PBE gives the (11-20) surface of Ge3SSeTe [P3m1] (7.9 Å film) an electron affinity χ of 3.98 eV.
PET-OMAD-S (machine-learned potential) predicts that the (11-20) surface of CsLuS2 [P63/mmc] (9.9 Å film) has a surface energy σ of 0.48 J m⁻².
PBEsol+D3 gives neutral V_Sb in trigonal Al₃PAsSb [P3m1] (supercell size: 24 atoms) a maximum local spin moment of 0.071 Bohr magnetons.
PBEsol predicts that tetragonal LiAlSi(001) surface [P4/nmm] (film 19.9 angstroms in thickness) has a DOS within ~0.2 eV of EF of 0.172 states/eV per atom.